Computed values

| Crystal | Symmetry | Case | Method | Remark | Result |
|---|---|---|---|---|---|
| C3GeSi3Sn | #156 | +2.4% biaxial strain parallel to (11-20), zero out-of-plane strain | PET-OMat-S (machine-learned potential) | - | energy relative to the unstrained cell 16.51 meV/atom; mean in-plane stress, positive in tension 7.237 GPa |
| Bi-IV | Cmce | +1.5% biaxial strain in the (100) plane, other dimensions held | PBEsol | doubtful | energy relative to the unstrained cell 5.116 meV/atom |
| ordered Pd2Ge0.5Si0.5 | #174 | biaxial ε_∥ = -1.5%, (0001) plane | MACE-MPA-0 (machine-learned potential) | - | energy relative to the unstrained cell 3.120 meV/atom; mean in-plane stress, positive in tension -2.257 GPa |
| AgAu2CuNa12O8 | #38 | biaxial ε_∥ = -2%, (001) plane | PBE | - | energy relative to the unstrained cell 4.251 meV/atom; mean in-plane stress, positive in tension -1.940 GPa |
| C4TaTiV2 | #13 | biaxial ε_∥ = +1.5%, (100) plane | PBE | doubtful | energy relative to the unstrained cell 8.144 meV/atom |
| ζ′-Au5Sn | - | -2.25% biaxial strain parallel to (0001), zero out-of-plane strain | PBE | doubtful | energy relative to the unstrained cell 17.04 meV/atom |
| InO6Pb2V | #25 | +2% biaxial strain parallel to (001), zero out-of-plane strain | rev-vdW-DF2 | - | energy relative to the unstrained cell 7.368 meV/atom; mean in-plane stress, positive in tension 4.211 GPa |
| ordered Mg0.6Zn0.4O | #12 | -3% strain applied along the [001] axis | rigid-ion Morse (force field) | - | energy relative to the unstrained cell 7.207 meV/atom; uniaxial stress, positive in tension -8.088 GPa |
| GeSe2 | #122 | +1.5% strain applied along the [001] axis | PBEsol | - | energy relative to the unstrained cell 0.207 meV/atom; uniaxial stress, positive in tension 0.149 GPa |
| Co3Ni2Pd5 | #156 | under uniaxial strain of +3% in the [11-20] direction, other dimensions fixed | SevenNet-l3i5 (machine-learned potential) | - | energy relative to the unstrained cell 8.844 meV/atom; uniaxial stress, positive in tension 6.651 GPa |
| Co2Ge8Ni3Pd3 | #6 | biaxial ε_∥ = -0.8%, (100) plane | SevenNet-0 (machine-learned potential) | - | energy relative to the unstrained cell 0.468 meV/atom; mean in-plane stress, positive in tension -0.641 GPa |
| ordered Ga0.5Al0.5 | #8 | [001]–[010] shear strain: +2.25% | PET-MAD-S 1.6 (machine-learned potential) | - | energy relative to the unstrained cell 0.418 meV/atom; shear stress 0.324 GPa |
| 3R-MoSSe | R3m | +2% uniaxial strain along [11-20] | PBE+D3(BJ) | - | energy relative to the unstrained cell 4.013 meV/atom; uniaxial stress, positive in tension 3.551 GPa |
| CuRbTe | #129 | +1% biaxial strain parallel to (001), zero out-of-plane strain | PET-OMAD-S (machine-learned potential) | - | energy relative to the unstrained cell 1.173 meV/atom; mean in-plane stress, positive in tension 0.619 GPa |
| wurtzite AlAs | P63mc | +3% biaxial strain in the (0001) plane, other dimensions held | PBE | - | energy relative to the unstrained cell 20.39 meV/atom; mean in-plane stress, positive in tension 4.401 GPa |
| CoCu5Ni4 | #187 | biaxial ε_∥ = -0.75%, (0001) plane | EAM (force field) | - | energy relative to the unstrained cell 1.366 meV/atom; mean in-plane stress, positive in tension -2.581 GPa |
| W3MoO12 | I4mm | -0.8% uniaxial strain along [001] | PET-OMat-S (machine-learned potential) | - | energy relative to the unstrained cell 0.635 meV/atom; uniaxial stress, positive in tension -1.800 GPa |
| ordered AlP0.2As0.8 | #82 | biaxial ε_∥ = -4.5%, (001) plane | PBE | - | energy relative to the unstrained cell 35.95 meV/atom; mean in-plane stress, positive in tension -5.839 GPa |
| C3N4Ti7 | #160 | biaxial ε_∥ = -1.5%, (11-20) plane | PET-MAD-S 1.6 (machine-learned potential) | - | energy relative to the unstrained cell 7.286 meV/atom; mean in-plane stress, positive in tension -8.131 GPa |
| AlGa3In2N6 | #157 | +3% strain applied along the [1-100] axis | GFN1-xTB (tight binding) | - | energy relative to the unstrained cell 4.534 meV/atom; uniaxial stress, positive in tension 3.415 GPa |
| wurtzite MgO | - | -1.6% strain applied along the [1-100] axis | rigid-ion Morse (force field) | - | energy relative to the unstrained cell 0.688 meV/atom; uniaxial stress, positive in tension -1.135 GPa |
| Ni3Al5 | P4/mmm | +2% biaxial strain in the (001) plane, other dimensions held | PBEsol | - | energy relative to the unstrained cell 9.411 meV/atom; mean in-plane stress, positive in tension 5.543 GPa |
| Ge2Sb2Se2Te3 | #8 | +0.5% strain applied along the [100] axis | PET-OMat-S (machine-learned potential) | - | energy relative to the unstrained cell 0.081 meV/atom; uniaxial stress, positive in tension 0.179 GPa |
| half-Heusler GePtTi | #216 | biaxial ε_∥ = -0.5%, (111) plane | PBE | - | energy relative to the unstrained cell 0.788 meV/atom; mean in-plane stress, positive in tension -1.417 GPa |
| Fe2Ni5 | #166 | +1.5% biaxial strain parallel to (11-20), zero out-of-plane strain | MACE-MPA-0 (machine-learned potential) | - | energy relative to the unstrained cell 7.054 meV/atom; mean in-plane stress, positive in tension 6.440 GPa |
| SSeTeZn3 | #156 | -1.5% biaxial strain parallel to (0001), zero out-of-plane strain | PBEsol | - | energy relative to the unstrained cell 5.357 meV/atom; mean in-plane stress, positive in tension -2.345 GPa |
| cubic CaF2 | - | -0.5% strain applied along the [001] axis | MACE-MPA-0 (machine-learned potential) | - | energy relative to the unstrained cell 0.136 meV/atom; uniaxial stress, positive in tension -0.624 GPa |
| MoNbW2 | #47 | -1.5% biaxial strain parallel to (001), zero out-of-plane strain | PET-OMat-S (machine-learned potential) | - | energy relative to the unstrained cell 13.94 meV/atom; mean in-plane stress, positive in tension -9.368 GPa |
| CdMgO4Pb2 | #6 | [001]–[010] shear strain: +1.8% | PBE | - | energy relative to the unstrained cell 0.203 meV/atom; shear stress 0.168 GPa |
| GaIn2PSb2 | #119 | under uniaxial strain of +2% in the [001] direction, other dimensions fixed | r2SCAN | - | energy relative to the unstrained cell 2.873 meV/atom; uniaxial stress, positive in tension 1.545 GPa |
| ordered GaSb0.75As0.25 | #8 | +2% biaxial strain parallel to (001), zero out-of-plane strain | PBE | - | energy relative to the unstrained cell 7.189 meV/atom; mean in-plane stress, positive in tension 2.054 GPa |
| ordered Sc0.8In0.2N | #166 | +3% biaxial strain parallel to (0001), zero out-of-plane strain | PBEsol | doubtful | energy relative to the unstrained cell 30.74 meV/atom |